According to HISS, Sn on Ga's site with added H near the interface of amorphous SiO2 on amorphous InGaZnO4 (6.3 Å into the amorphous InGaZnO4 from interface 1) (remark: one site in one model; shallow levels aren't counted) has an only stable charge state within the gap of amorphous InGaZnO4 of 2 e.

At the r2SCAN level, missing O atom with F added, near the boundary of amorphous Al2O3 on amorphous InGaZnO4 (1.2 Å into the a-Al2O3 from interface 1) (remark: one site in one model; shallow levels aren't counted; includes a wider rearrangement of the stack) shows an only stable charge state within the gap of amorphous InGaZnO4 of 1 e.